Calculated properties

At the r²SCAN level, In2Al2N3Sb (Pm) (-1.5% biaxial strain in the (100) plane) shows a lowest Γ-point phonon frequency excluding acoustic modes (imaginary reported as negative) of 70.54 cm⁻¹.